According to r2SCAN, monoclinic Hg₃K₂Ge₂S₈ [No. 5] has an electronic permittivity by r2SCAN of 5.10.
At the r2SCAN level, hexagonal InHf₂N [No. 194] shows a free path beyond which half of the heat is carried at 300 K by the Boltzmann equation in r2SCAN of 40.3 nm and a share of the heat-carrying phonons' scattering that is by four-phonon collisions at 300 K by the Boltzmann equation in r2SCAN of 13.1 %.
At the r2SCAN+rVV10 level, orthorhombic GaMgAgTe₃ (301) [No. 20] shows a surface energy of 0.47 J/m2.
At the HSE06 level, tetragonal CrGaTeO₆ [No. 102] shows a calculated band gap of 3.49 eV.
According to HSE06, Suzuki phase MgLi₆Br₈ has a net moment of 0.00 μB/atom.
According to r2SCAN, cubic InAgCa₂ [No. 225] has a volume of 26.7 Å³/atom.
According to r2SCAN+rVV10, tetragonal Bi₂TlTe (100) [No. 123] has a surface energy of 0.42 J/m2.
According to Boltzmann equation in r2SCAN+U, tetragonal CoF₂ [No. 136] (remark: without scattering by spins) has a ratio of the best direction's lattice thermal conductivity to the worst's at 300 K by the Boltzmann equation in r2SCAN+U of 1.65, a lattice thermal conductivity in its worst direction at 300 K by the Boltzmann equation in r2SCAN+U of 8.56 W/(m K) and a mean lattice thermal conductivity in r2SCAN+U at 300 K of 10.42 W/(m K).